Simulation summary

Compound & Symmetry & System & Functional & Remark & Result \\
\hline
wurtzite GaN & - & Be-B pair (BeGa–BGa), charge 0, Cs symmetry, local vibrational mode: the 7th highest of 11, in a phonon gap & r²SCAN & its lab check passed, but had no case like this & harmonic vibrational frequency shift on substituting ¹⁰B for the defect's ¹¹B 3.8 1/cm \\
anatase TiO2 & I41/amd, #141 & Ti-site Mg (MgTi), overall spin moment 1 μB when the defect charge is -1, 0 μB when it is -2 & HSE & one charge is never the lowest (negative U); such barriers missed their lab check, and real ones can be far lower & classical thermal barrier for electron capture from the 1D configuration-coordinate model, starting charge state -1 0.23 eV \\
third intermediate, H3PO4(aq) cleavage of W-O in WO2(OH)-OWO2OH (cluster model of WO3) & - & 4 further explicit waters, etchant at 1 mol/L, a path on which the metal first binds the new group; at this point: with the bond whole and a new group other than water on the metal & B3LYP-D4/C-PCM & - & W–O distance to the leaving group 2.255 Å \\
β-Si3N4(0001) terminated with 6.0 NH2 and 6.0 NH groups per nm² & - & reaction NH2* + aniline → NHPh* + NH3 (surface group's replacement), A_cell = 1.50 nm² & RPBE//r²SCAN+rVV10 & not checked against measurements & activation energy from the adsorbed state 2.57 eV; saddle-point energy relative to the reactant asymptote 2.73 eV; reverse barrier height measured from the adsorbed product state 1.76 eV; overall energy barrier including desorption (largest rise from any state to a subsequent one) 2.73 eV \\
reaction Ru(acac)3* → Ru(acac)2* + acac* on Al-terminated RuAl(100) precovered with 11.2 H per nm² & - & 1.61 nm² cell, acac: acetylacetonate & harmonic transition-state theory on r²SCAN+rVV10//rev-vdW-DF2 & the same calculation in rev-vdW-DF2 missed its lab check on clean surfaces' barriers; any barrier to entering the layer is left out; may be too fast, as any rise to the separated fragments isn't counted & log10 of the unblocked reaction probability per gas-surface encounter at 300 °C (no blocking by the layer) 0.0 \\
adsorbed CH3CNC(CH2)CH2 → adsorbed CH3CNC(CH)CH2 + adsorbed H on θ-CuAl2(101) with Al/Cu termination & - & - & rev-vdW-DF2 & this method missed its lab check; the surface itself rearranges & activation barrier relative to the adsorbed reactant 1.47 eV \\
bilayer of a-Al2O3 on top of a-InGaZn4O7 & - & Zn atom (bonded to 4 O at 1.92 to 2.02 Å; 4.3 Å from the defect's centre; 5.1 Å into the amorphous InGaZn4O7 from the interface) at N on O's site with added H (charge +3; spin moment 1 μB; 5.8 Å into the amorphous InGaZn4O7 from the interface) in a stack & PBEsol ΔSCF on HSE06 geometries & atoms' shifts narrowly missed their lab check; one small model of the interface; includes a wider rearrangement of the stack; atoms move off their sites & ΔE_init(Zn 2p) relative to the mean binding energy inside defect-free a-InGaZn4O7 0.74 eV; final-state contribution to the Zn 2p core-level shift relative to the mean line inside defect-free amorphous InGaZn4O7 -0.09 eV \\
bare Ru(0001) & - & C atom (bonded to H, 2 C and Hf; C-C 1.43 to 1.46 Å, C-Hf 2.38 Å) of intact adsorbed Hf(MeCp)2Me(OMe), coverage 0.63 per nm² & PBEsol ΔSCF on r²SCAN+rVV10 geometries & its lab check passed, but had no case like this; partly dissociated, with a bond stretched by over 18%; at best metastable, as a reacted form is lower & C 1s BE (vs. EF, one-point calibration to experiment) 284.03 eV \\
amorphous In-Zn oxide (In:Zn = 1:2) & - & Zn atom (bonded to 5 O; 3.35 Å from the defect) at interstitial H (charge +1; as a hydroxyl; nearest metals Zn at 2.3 Å, In at 2.7 Å, Zn at 2.8 Å, In at 2.9 Å and Zn at 3.0 Å) & r²SCAN & not checked against measurements; a learned potential made the glass; includes a lasting rearrangement of the glass; without the cell's charged background, about 0.2 eV higher per unit of positive charge; with the core hole its sign may differ & Zn 1s binding energy shift in the initial-state approximation, relative to the Zn mean in the pristine film -0.18 eV; Zn 1s BE shift (initial state only, same atom, defective minus pristine) -0.16 eV \\
O vacancy with added H and OH near the interface of SiO2 on Si(001) (model 2) & - & 0.8 Å from interface 1 on the Si side & r²SCAN & one site in one model; one charge is only metastable; a lower structure may be missing; the same calculation in HSE06 missed its lab check & +2/0 CTL with respect to the VBM of Si -0.67 eV; +1/0 CTL with respect to the VBM of Si -1.36 eV \\
α-cristobalite SiO2(101) with 4.9 Q³ silanols/nm² & - & C atom (in C2H7GaN; bonded to 3 H and C) of the adsorbed product of the step O-GaEt2* + NH3 → O-GaEt(NH2)* + C2H6 (earlier: GaEt3 binds at O-H and loses Et as C2H6), adsorbed at a surface density of 0.61 × 10¹⁴ per cm² & HSE06 ΔSCF on r²SCAN+rVV10 geometries & not checked against measurements; the product may have lower forms & ΔEB(C 1s) relative to C bound to 3 H and C in the free Ga(C2H5)3 molecule 0.00 eV \\
bilayer of a-ZrO2 on top of a-Al2O3 & - & O atom (bonded to 2 Zr at 1.94 to 1.96 Å with an angle of 164°; 2.5 Å from the defect's centre; 3.3 Å into the amorphous ZrO2 from the interface) at an O vacancy (charge +1; spin moment 1 μB; 5.7 Å into the amorphous ZrO2 from the interface) in a stack & r²SCAN ΔSCF on HSE06 geometries & atoms' shifts narrowly missed their lab check; one small model of the interface; the mean of any spin-split line & ΔEB(O 1s) referenced to the average line position inside the a-ZrO2 layer without the defect 0.07 eV \\
bare Ir(111) & - & band of the in-plane vibration of H bonded to three Ir (the 3rd highest in wavenumber of 3 such; one mode per cell) at the reacting site after the step SiH3* → SiH2* + H* (earlier: SiH4 dissociates at its bond to H), 1.0 nm² cell & GGA-PBEsol & not checked against measurements; one H had left the Si atom beforehand, which the equation doesn't show; the product may have lower forms & IR intensity per cell with the field normal to the surface 0.0 km/mol \\
Hf & P63/mmc, #194 & vacancy-assisted Mo migration, substituting for Hf, as a complex with a vacant Hf site & r²SCAN & not checked against measurements & barrier to migration parallel to the (001) plane 0.68 eV; upper limit on the migration energy for diffusion in all three dimensions 0.74 eV; highest saddle-point energy for solute jumps, relative to the most stable solute–vacancy pair 0.68 eV; binding energy of the solute–vacancy pair (positive values mean binding) 0.16 eV \\
Al4Sb3As & P-43m, #215 & Al-site Ru (RuAl), ordered phase of the alloy & r²SCAN+rVV10 with HSE06 band edges & - & ZPL position for electron capture by a center of charge +1 0.84 eV; E_rel (e⁻ capture at q = +1) 0.11 eV; avg. phonon energy (e⁻ capture at q = +1) 28 meV; lower bound on the HR factor for electron capture at charge +1 4.0; classical barrier height Eb for radiationless electron capture at defect charge +1 1.18 eV; full width at half maximum of the emission band at 300 K for electron capture at charge +1 0.19 eV \\
hydroxylated hexagonal La2O3(0001), with 10.0 OH per nm² & - & C atom (in C4H13N2OZr; bonded to 3 H and N; one of 4 alike) of the adsorbed product of the step O-Zr(NMe2)3* + H2O → O-Zr(NMe2)2(OH)* + HNMe2 (earlier: Zr(NMe2)4 binds at O-H and loses NMe2 as HNMe2), coverage 0.83 per nm² & r²SCAN ΔSCF on r²SCAN+rVV10 geometries & not checked against measurements; one of several forms of this termination; the surface is metastable, as it has a lower form; the product may have lower forms & initial-state part of the C 1s shift (relative to C bonded to 3 H and N in gaseous Zr(NMe2)4, a mean over 8 such atoms) -1.01 eV \\
ZrHfO4 & Pc, #7 & La-F pair (LaHf–FO), polar orthorhombic phase, Hf and Zr in alternate (001) planes, charge -1, spin 1/2, on the O site with 1 Hf and 2 Zr at a mean 2.11 Å, about C1 symmetry, nucleus: Hf with 7 O at 2.05 to 2.23 Å, 3.38 Å from the atom with the most spin & PBEsol on HSE06 geometries & hardly checked against measurements for such a metal; the isotropic part lacks core polarization & A_iso(¹⁷⁷Hf) 27.4 MHz; ¹⁷⁷Hf dipolar HFC A_dip (A∥ = A_iso + 2A_dip) -0.96 MHz \\
hydroxylated m-HfO2(-111) slab with 2.3 singly coordinated and 2.3 bridge-bonded OH groups per nm² of surface & - & C atom (in C13H17HfO; bonded to H, 2 C and Hf; one of 8 alike) of the adsorbed product of the step O-H* + Hf(MeCp)2Me(OMe) → O-Hf(MeCp)2(OMe)* + CH4, adsorbed at a surface density of 0.76 × 10¹⁴ per cm² & PBEsol ΔSCF on r²SCAN+rVV10 geometries & not checked against measurements; the product may have lower forms & core-level C 1s binding-energy shift (relative to C bonded to H, 2 C and Hf in gaseous Hf(MeCp)2Me(OMe), a mean over 4 such atoms) -0.11 eV \\
low-density a-InGaZnO4 (ρ = 4.75 g/cm³) & - & hydroxyl's O at interstitial H (charge +1) & HSE06 ΔSCF on r²SCAN geometries & a learned potential made the glass; without the cell's charged background, about 0.2 eV higher per unit of positive charge; some sites aren't minima in HSE06; some sites include a lasting rearrangement of the glass & site-averaged O 1s CLS in 1 In + 1 Ga + 1 Zn coordination (4 sites, site BE minus mean O BE in the defect-free film) 1.88 eV \\
amorphous oxide of Ga and Zn in the atomic ratio 5:1 & - & O atom (bonded to 3 Ga; 3.27 Å from the defect) at interstitial H (charge +1; as a hydroxyl; nearest metals Ga at 2.3 Å, Ga at 2.4 Å, Ga at 2.7 Å, Ga at 2.9 Å and Ga at 3.0 Å) & r²SCAN & such values missed their lab check; a learned potential made the glass & electric quadrupole coupling constant C_Q of the O-17 nucleus 5.77 MHz; EFG tensor asymmetry 0.55 \\
Al3Ru2 & I4/mmm, #139 & Al-site Li (LiAl), most stable of the symmetry-inequivalent sites & PBEsol on r²SCAN geometries & not checked against measurements & solution energy of Li relative to bulk Li and bulk Al 1.52 eV \\
amorphous multicomponent oxide with In, Ga and Zn cations in a mole ratio of 1:1:2 & - & O atom (neighbours Zn at 1.88 Å (which has 4 O), Zn at 2.04 Å (4 O), In at 2.12 Å (6 O), Zn at 2.14 Å (5 O)), no defects, quench #6, broadening = 1 eV, energy calibrated to expt. ZnO peak & r²SCAN with a full core hole & such values missed their lab check; a learned potential made the glass & X-ray absorption onset E_onset at the O K edge (0.25 Mb criterion) 531.95 eV; centre of gravity of the oxygen K-edge X-ray absorption spectrum over 528–548 eV 538.39 eV; E_peak (O K-edge XAS, peak 1 of 3) 534.2 eV; absorption peak position E_peak at the O K edge (peak 2 of 3) 538.0 eV; O K-edge absorption peak energy (3rd of 3 peaks) 545.0 eV \\
AlCu3 & Pmmn, #59 & isolated [100] nanowire with a diameter of 0.76 nm, made, stoichiometry Al4Cu12, 16 atoms per cell along the wire, b longer than a & RPBE on rescaled r²SCAN geometries & - & density of states at the Fermi level 0.266 states/(eV atom) \\
TiN(111) slab capped by a complete O plane in place of the next N plane, with one O–H bond per three capping O atoms & - & F atom (in CHF2; bonded to C; accepting an H bond from O; one of 2 alike) of reacted CF2 (turned into CHF2 (with H from the slab, on O)), adsorbed at a surface density of 1.08 × 10¹⁴ per cm² & r²SCAN ΔSCF on r²SCAN+rVV10 geometries & not checked against measurements; an idealized termination; other products may be lower; the hole is probably overscreened in this small cell & F 1s binding energy shift relative to F bonded to C in gas-phase CF2 (work function of the adsorbate-free surface added) -4.00 eV; F 1s BE shift due to final-state effects, referenced to F bound to C in CF2 vapor (WF of the adsorbate-free surface added to the BE) -2.20 eV \\